First-principles data

Task: estimate the GGA-PBEsol result for AuCu5In2 [No. 139].
Answer: formation enthalpy 0.00 eV per atom

Q: What does GGA-PBEsol give for V3GaO8 [No. 8] (under uniaxial strain of -1.2% in the [010] direction)?
A: The lowest q = 0 optical phonon frequency ν_opt (minus sign if imaginary) is 133.4 cm-1.